First-principles data

compound, space group, theory, result
Zr2CoIr, Amm2, r2SCAN meta-GGA, "sizes of spin moments (with spin-orbit coupling, Co) 1.08 μB"
MgAg3Zn8, P3m1, r2SCAN meta-GGA, resistivity times mean free path along worst axis 19.4 ×10⁻¹⁶ Ω m²
Hf2MnFe5B2, "P4/mbm, no. 127", r2SCAN meta-GGA, quadrupole coupling size (Mn) 14.2 MHz; highest NQR line (Mn) 4.25 MHz; field gradient Vzz (B) -0.35 ×10²¹ V/m²; field gradient's asymmetry (B) 0.65; quadrupole coupling size (B) 0.344 MHz; highest NQR line (B) 0.184 MHz
CsCuTiSe3, "P2_1/m, no. 11", r2SCAN+rVV10, electron mass (along b) 0.47 m_e; electron mass (along [10−1]) 3.7 m_e; electron mass (at 7° from [101]) 7.0 m_e
Pt5Cu2Sn, "Pbam, no. 55", r2SCAN meta-GGA, width of hyperbolic range 0.00 eV; mean interband ε2 from 800 to 2500 nm 59
HfTiN, C2/m, r2SCAN meta-GGA, absorption of a small sphere in water (400 to 700 nm) 16 μm²/μm³; absorption of a small sphere in water (700 to 1350 nm) 6.5 μm²/μm³
Mg6CuAu5, "Cmmm, no. 65", r2SCAN meta-GGA, nearest neighbours (Mg–Au) 2.75 Å; nearest neighbours (Mg–Cu) 2.78 Å
Ca2MnWO6, "R3, no. 146", r2SCAN+U, mean Bader charge (Ca) 1.61 e; mean Bader charge (Mn) 1.57 e; mean Bader charge (W) 3.17 e; mean Bader charge (O) -1.33 e